{"formula": "PbHCl", "sg": "P4/nmm", "xc": "r2SCAN", "remark": "doubtful", "m_e* [m_0]": 0.35}
{"formula": "Ca₃NTl", "sg": "Pm3̄m", "xc": "PET-OMAD-S (machine-learned potential)", "formation enthalpy [eV per atom]": -0.73}
{"formula": "ReAl₂", "sg": "P6₃/mmc", "xc": "PET-OMat-S (machine-learned potential)", "G_Hill [GPa]": 56.04, "Hill Young's modulus E_H [GPa]": 146.7, "second-order elastic constant C11 [GPa]": 141.1, "second-order elastic constant C12 [GPa]": 101.7, "second-order elastic constant C13 [GPa]": 128.8, "second-order elastic constant C33 [GPa]": 212.6}
{"formula": "InAl2As3", "sg": "I-4m2", "xc": "SCAN", "hole conductivity effective mass (directional harmonic mean) [m_0]": 0.200}